## Ga2TiMg (space group P4/mmm)
HSE06 results
atomic volume: 16.2 A^3/atom

## Al2Pd2AgNi (space group P3m1)
r2SCAN results
atomic volume: 14.2 A^3/atom

## VTi3O8 (space group Immm), +1.5% equibiaxial strain in (100), other strain components zero
r2SCAN results
largest atomic spin magnetic moment: 0.979 Bohr magnetons
elastic strain energy: 6.667 meV/atom
average in-plane stress (tensile positive): 7.064 GPa

## Hf2CN4 (space group P-3m1)
LDA results
conduction-band effective mass: 1.16 m0